r²SCAN run on LiGaC (space group F-43m, #216) finished: density = 4.854 g/cc, mean nearest-neighbour distance = 2.144 Å, a-axis lattice constant = 4.951 Å, average of the 4 shortest interatomic distances from the Ga site = 2.144 Å
r²SCAN run on Sc2PdAu3 (space group P4mm, #99) finished: density = 12.13 g/cc, mean nearest-neighbour distance = 2.840 Å, a-axis lattice constant = 3.513 Å, lattice parameter c = 8.728 Å, average of the 10 shortest interatomic distances from the Sc site = 2.878 Å
r²SCAN+D3(BJ) run on As2SeSCl2 (space group Pm) finished: density = 3.824 g/cc, mean nearest-neighbour distance = 2.483 Å, average bond length from S to its 3 closest atoms = 2.441 Å, average bond length from Se to its 3 closest atoms = 2.550 Å
r²SCAN run on Zn6HgSe3Te4 (space group R3m, #160) finished: density = 5.900 g/cc, mean nearest-neighbour distance = 2.557 Å, a-axis lattice constant = 4.231 Å, lattice parameter c = 72.98 Å, average of the 4 shortest interatomic distances from the Zn site = 2.579 Å
r²SCAN run on Mg3CdO4 (space group Pmm2) finished: density = 4.231 g/cc, mean nearest-neighbour distance = 2.030 Å, a-axis lattice constant = 3.549 Å, cell parameter along the b axis = 4.379 Å, lattice parameter c = 6.296 Å, average of the 5 shortest interatomic distances from the Cd site = 2.195 Å
HSE run on Pb2HgS3 (space group Cmcm, #63) finished: density = 7.828 g/cc, mean nearest-neighbour distance = 2.641 Å, a-axis lattice constant = 6.005 Å, cell parameter along the b axis = 16.82 Å, lattice parameter c = 5.975 Å, average of the 6 shortest interatomic distances from the Hg site = 2.839 Å
r²SCAN run on ordered Zr2Al0.5Ga0.5 (space group I422, #97) finished: density = 6.183 g/cc, mean nearest-neighbour distance = 2.837 Å, a-axis lattice constant = 6.773 Å, lattice parameter c = 5.405 Å, average of the 2 shortest interatomic distances from the Al site = 2.702 Å
GGA-PBEsol run on Cs2NaNbSe4 (space group I-42m, #121) finished: density = 4.285 g/cc, mean nearest-neighbour distance = 2.757 Å, a-axis lattice constant = 8.581 Å, lattice parameter c = 7.344 Å, average of the 14 shortest interatomic distances from the Cs site = 3.881 Å
r²SCAN run on PtIn (space group R-3m) finished: density = 14.54 g/cc, mean nearest-neighbour distance = 2.840 Å, average bond length from Pt to its 8 closest atoms = 2.843 Å
r²SCAN run on ordered Sc2Si0.5Ge0.5S (space group I-4m2, #119) finished: density = 3.707 g/cc, mean nearest-neighbour distance = 2.672 Å, a-axis lattice constant = 5.367 Å, lattice parameter c = 10.72 Å, average of the 6 shortest interatomic distances from the Sc site = 2.682 Å
GGA-PBEsol run on ordered BaAg3Al0.5Ga1.5 (space group P-6m2, #187) finished: density = 7.569 g/cc, mean nearest-neighbour distance = 2.820 Å, a-axis lattice constant = 5.897 Å, lattice parameter c = 8.435 Å, average of the 18 shortest interatomic distances from the Ba site = 3.552 Å
r²SCAN run on ordered ZnS0.75Te0.25 (space group I-42m, #121) finished: density = 4.665 g/cc, mean nearest-neighbour distance = 2.379 Å, a-axis lattice constant = 5.577 Å, lattice parameter c = 11.11 Å, average bond length from S to its 4 closest atoms = 2.359 Å
r²SCAN run on ZnO2 (space group Pa-3), -0.5% biaxial strain in the (110) plane finished: density = 5.622 g/cc, mean nearest-neighbour distance = 1.683 Å, minimum distance from O to its nearest neighbors = 1.480 Å, maximum distance from O to its first-shell neighbors = 1.480 Å, (110) out-of-plane strain = 0.451 %; vs observed: unstrained ZnO2 (Pa-3): density 5.5 g/cm³ (298 K)
GGA-PBEsol run on Au3Pd2In (space group P-6m2) finished: density = 15.17 g/cc, mean nearest-neighbour distance = 2.784 Å, a-axis lattice constant = 2.940 Å, lattice parameter c = 13.43 Å, average of the 12 shortest interatomic distances from the Pd site = 2.857 Å
GGA-PBEsol run on ordered Sc0.8Ga0.2N (space group Immm, #71) finished: density = 4.896 g/cc, mean nearest-neighbour distance = 2.194 Å, a-axis lattice constant = 3.130 Å, cell parameter along the b axis = 4.458 Å, lattice parameter c = 15.54 Å, average of the 6 shortest interatomic distances from the Ga site = 2.188 Å
r²SCAN run on TiSn3O8 (space group C222) finished: density = 5.586 g/cc, mean nearest-neighbour distance = 2.004 Å, a-axis lattice constant = 5.561 Å, cell parameter along the b axis = 10.22 Å, lattice parameter c = 5.565 Å, average bond length from Ti to its 6 closest atoms = 1.980 Å
r²SCAN run on CaCdGe (space group P4/nmm, #129) finished: density = 5.257 g/cc, mean nearest-neighbour distance = 2.925 Å, a-axis lattice constant = 4.399 Å, lattice parameter c = 7.348 Å, average of the 12 shortest interatomic distances from the Cd site = 3.089 Å
HSE run on LiCN (space group Pmmn, #59) finished: density = 1.516 g/cc, mean nearest-neighbour distance = 1.494 Å, a-axis lattice constant = 3.191 Å, cell parameter along the b axis = 5.081 Å, lattice parameter c = 4.452 Å, average of the 8 shortest interatomic distances from the Li site = 2.457 Å; vs observed: LiCN (orthorhombic, Pnma): density 1.0755 g/cm³
r²SCAN run on TiGaTa2C4 (space group P2/m) finished: density = 10.15 g/cc, mean nearest-neighbour distance = 2.197 Å, a-axis lattice constant = 5.427 Å, cell parameter along the b axis = 3.124 Å, lattice parameter c = 5.433 Å, β (conventional cell) = 110.5 deg
r²SCAN run on BaMg2Ag2 (space group I4/mmm) finished: density = 5.021 g/cc, mean nearest-neighbour distance = 2.997 Å, a-axis lattice constant = 4.532 Å, lattice parameter c = 12.94 Å, average of the 5 shortest interatomic distances from the Ag site = 2.884 Å
r²SCAN run on AgSc2In (space group P4/mmm, #123) finished: density = 6.080 g/cc, mean nearest-neighbour distance = 3.027 Å, a-axis lattice constant = 4.930 Å, lattice parameter c = 3.514 Å, average of the 12 shortest interatomic distances from the Ag site = 3.180 Å
r²SCAN run on CaLaIrIn (space group Amm2, #38) finished: density = 7.478 g/cc, mean nearest-neighbour distance = 2.917 Å, a-axis lattice constant = 3.977 Å, cell parameter along the b axis = 4.305 Å, lattice parameter c = 12.61 Å, average of the 2 shortest interatomic distances from the In site = 2.797 Å
HSE06+D3 run on W4S6TeSe (space group Cm) finished: density = 8.134 g/cc, mean nearest-neighbour distance = 2.425 Å, a-axis lattice constant = 11.05 Å, cell parameter along the b axis = 6.399 Å, lattice parameter c = 7.525 Å, β (conventional cell) = 119.5 deg
r²SCAN run on BaPt2 (space group Fd-3m, #227) finished: density = 13.73 g/cc, mean nearest-neighbour distance = 2.988 Å, a-axis lattice constant = 7.991 Å, average of the 6 shortest interatomic distances from the Pt site = 2.825 Å; vs observed: a = 7.92 Å (C15 Cu2Mg type)